[MS1] TaReSi [P-62m]: density of states N(E) averaged over approximately EF ± 0.2 eV = 0.661 states/eV per atom
[GGA-PBEsol] Pd2Au3CuSn6 [P-3m1], (10-10)-oriented surface, 3.6-Å-thick slab: density of states N(E) averaged over approximately EF ± 0.2 eV = 0.624 states/eV per atom
[GGA-PBEsol] Sc4Ru3Ga [R-3m]: density of states N(E) averaged over approximately EF ± 0.2 eV = 0.474 states/eV per atom, arithmetic mean of the Voigt and Reuss shear moduli = 52.28 GPa, E_Hill = 139.4 GPa, C11 = 206.6 GPa, C12 = 113.7 GPa, C13 = 96.94 GPa
[BEEF-vdW] SrZnIn2Sn [I4mm], (100)-oriented surface, 9.5-Å-thick slab: density of states N(E) averaged over approximately EF ± 0.2 eV = 0.493 states/eV per atom
[GGA-PBEsol] La3N2S [P-3m1], (11-20)-oriented surface, 7.6-Å-thick slab: density of states N(E) averaged over approximately EF ± 0.2 eV = 0.478 states/eV per atom
[vdW-DF-cx] MgY3N, slab model of the (10-10) surface, parent-cubic {211} orientation, with a thickness of about 8 Å: density of states N(E) averaged over approximately EF ± 0.2 eV = 0.944 states/eV per atom
[GGA-PBEsol] RhPt2Zn3 [P4/mmm]: density of states N(E) averaged over approximately EF ± 0.2 eV = 0.222 states/eV per atom, arithmetic mean of the Voigt and Reuss shear moduli = 48.14 GPa, E_Hill = 133.9 GPa, C11 = 221.9 GPa, C12 = 210.8 GPa, C13 = 176.3 GPa
[GGA-PBEsol] LaNiAs2 [P4/nmm], (100)-oriented surface, 5.9-Å-thick slab: density of states N(E) averaged over approximately EF ± 0.2 eV = 0.812 states/eV per atom